Calculated properties

We ran DLPNO-CCSD(T)/CBS//B3LYP-D4 plus ωB97M-V/SMD solvation on the aqueous cleavage of the Si-Br bond of Si(SiH3)3-Br (a cluster model of silicon after a halogen's etch) by water (1 further explicit water, in pure water, associative path) (remark: this method missed its lab check; rough, as its top isn't a saddle) and found that its ΔG‡ at 25 °C (maximum rise in G from the reactants or any prior minimum) is 82.3 kJ mol⁻¹ and its log10 of the reaction rate per bond in 1/s from the Eyring equation for pure water at 25 °C is -1.6.

When Ge diffusion via vacancies in TiC in No. 225 (occupying the C lattice site, associated with a missing C atom) is calculated with RPBE on r²SCAN geometries (remark: not checked against measurements; activation energies built on it missed their lab check), the barrier to long-range 3D migration is 2.33 eV and the peak energy of the highest impurity–vacancy exchange step, measured from the most strongly bound impurity–vacancy pair is 1.93 eV.

We ran B3LYP-D4/C-PCM on the second intermediate in the aqueous cleavage of the Si-Si bond of SiH2(SiH3)-SiH3 (a cluster model of silicon) by OH⁻ (no further explicit waters, etchant at 1 mol/L, associative path; at this point: with the bond broken and a new group on the center) and found that its length of the Si–Si bond to the leaving group is 4.093 Å, its interatomic distance between Si and O in the new bond is 1.656 Å and its ∠(new ligand–central atom–leaving group) is 49 degrees.

When a nearest-neighbor Va(O)–F(O) pair in hafnon (HfSiO4) (defect charge of -1) is calculated with r2SCAN meta-GGA, the O Bader charge (mean of 2 atoms, 3.8 Å from defect centre) is -1.48 e, the O Bader charge (mean of 2 atoms, 3.9 Å from defect centre) is -1.48 e, the QTAIM charge of a single O atom 4.0 Å away from the defect centre is -1.49 e, the QTAIM charge of a single Si atom 4.0 Å away from the defect centre is 2.92 e, the O Bader charge (mean of 2 atoms, 4.2 Å from defect centre) is -1.47 e and the QTAIM charge of a single O atom 4.4 Å away from the defect centre is -1.45 e.

We ran LAK on r²SCAN geometries on an O atom (bonded to 4 In at 2.07 to 2.30 Å) in amorphous In-Ga-Zn oxide (In:Ga:Zn = 3:2:1) (defect-free, quenched sample 6) (remark: such values missed their lab check; a learned potential made the glass) and found that its oxygen-17 quadrupolar coupling C_Q is -1.48 MHz.

We ran r²SCAN on HSE06 geometries on a nearest-neighbor Hf(Al)–Ga(Al) pair in theta-Al2O3 (charge 0, spin 1/2, on the Al site with 4 O at a mean 1.77 Å and the Al site with 6 O at a mean 1.93 Å, about C1 symmetry, nucleus: Al with 6 O at 1.83 to 2.00 Å, 3.06 Å from the atom with the most spin) (remark: this charge is never the stable one; the isotropic part lacks core polarization) and found that its a_iso(²⁷Al) is 50.2 MHz and its axial part b of the aluminum-27 hyperfine interaction (A∥ = A_iso + 2b) is 1.51 MHz.

We ran r²SCAN with semicore states on an O atom (bonded to 1 In, 1 Ga and 2 Zn at 1.87 to 2.16 Å) in amorphous In-Ga-Zn oxide (In:Ga:Zn = 1:1:2) (defect-free, quenched sample 8) (remark: such values missed their lab check; a learned potential made the glass; the sign means little, as η is near 1) and found that its oxygen-17 quadrupolar coupling C_Q is 3.11 MHz.

We ran HSE06 ΔSCF on r²SCAN+rVV10 geometries on an N atom (in C6H19HfN3; bonded to 2 C and Hf, and to Hf of the surface) of reacted Hf(NMe2)4 (split into C6H19HfN3 (with H from the slab, on Hf and O) and C2H7N (with H from the slab, with no bond to the surface)) on hydroxylated monoclinic HfO2(-111), with 2.3 terminal OH, 2.3 bridging OH and 2.3 H2O per nm² (coverage 0.76 per nm²) (remark: its lab check passed, but had no case like this; other products may be lower) and found that its EB(N 1s) (adsorbate-free surface E_vac = 0, calibrated to one experimental line) is 402.89 eV.

We ran HSE06 hybrid DFT on Bi on Se's site in 2H-MoSe2 in P63/mmc (remark: not checked against measurements) and found that its emission bandwidth at room temperature for electron capture by a center of charge 0 is 0.16 eV.

When the reaction CH3CH2I* → CH3CHI* + H* on Rh(111) precovered with 1.9 (MeCp) per nm² (1.57 nm² cell) is calculated with RPBE//rev-vdW-DF2 (remark: any barrier to entering the layer is left out; only an estimate, as no saddle converged; further bonds break past the saddle; the top lies below the separated reactants or products), the transition-state level on the energy profile, with the gas-phase reactant as zero is 0.87 eV.

When the vapor-phase protolysis CrO2Cl2 + HN(CH3)2 -> CrO2(N(CH3)2)Cl + HCl is calculated with transition-state theory with Eckart tunneling on PW6B95-D3(BJ)//ωB97X-D3(BJ) (remark: the same calculation in ωB97M-V missed its lab check on rates), the log₁₀[k∞(100 °C)/(cm³ molec⁻¹ s⁻¹)] is -19.7, the log₁₀[k∞(200 °C)/(cm³ molec⁻¹ s⁻¹)] is -18.6, the log₁₀[k∞(300 °C)/(cm³ molec⁻¹ s⁻¹)] is -17.9 and the log₁₀[k∞(400 °C)/(cm³ molec⁻¹ s⁻¹)] is -17.3.

We ran rev-vdW-DF2//r²SCAN+rVV10 on the reaction SnH3* + H* → SnH2* + H2(g) (elimination from an adsorbed fragment; the group's H leaves with the other site's H) at two bonded surface atoms (Si-SnH3 and Si-H) on otherwise H-covered Si(110) (1.25 nm² cell) (remark: not checked against measurements) and found that its reaction energy to the separated products, at the best site found is 1.22 eV.

We ran ωB97M-V/SMD//B3LYP-D4 on the second transition structure in the reaction where the H2F3⁻ anion cleaves the Si–N bond of Si(NH2)3–NH2 (a molecular model of silicon nitride) in water (3 further explicit waters, etchant at 1 mol/L, associative path; at this point: 2 H transfers) and found that its Wiberg bond index (WBI) for the Si-N bond to the departing group is 0.83, its IAO-derived charge of the silicon center is 1.77 e and its leaving N atom charge (IAO) is -1.04 e.

We ran RPBE ΔSCF on r²SCAN+rVV10 geometries on a Zn atom (in CH3Zn; bonded to C, and to 3 Mo of the surface) of reacted ZnMe2 (split into CH3Zn (on Mo) and CH3 (on Mo)) on pristine Mo(110) (adsorbate coverage of 0.89 per nm²) (remark: not checked against measurements; other products may be lower) and found that its core-level Zn 2p3/2 binding-energy shift (relative to Zn bonded to 2 C in gaseous ZnMe2, after adding the adsorbate-free surface's work function) is -3.17 eV.

We ran r2SCAN meta-GGA on an O atom (bonded to 2 In and 2 Zn; 3.05 Å from the defect) at an O vacancy holding one H (charge +1; as H on metal; the missing O was bonded to 1 In and 2 Zn; nearest metals Zn at 1.8 Å, In at 2.1 Å, Zn at 2.4 Å, Zn at 3.4 Å and Zn at 3.5 Å) in amorphous In-Zn-O with In:Zn = 1:1 (remark: such values missed their lab check; a learned potential made the glass; the structure isn't a minimum in HSE06) and found that its oxygen-17 quadrupolar coupling C_Q is 1.56 MHz and its EFG asymmetry parameter η is 0.51.

When Ru(Si) in 4H-SiC (4H polytype, charge -1, spin 1/2, on the hexagonal site of Si, about Cs symmetry, nucleus: C with 4 Si at 1.88 to 1.90 Å, 4.77 Å from the atom with the most spin) is calculated with PBEsol on HSE06 geometries, the isotropic HFCC for ¹³C is 12.9 MHz, the axial component b of the carbon-13 hyperfine tensor (A∥ = a + 2b) is 1.07 MHz and the N↑ − N↓ in the atom's Voronoi cell is 0.012 electrons.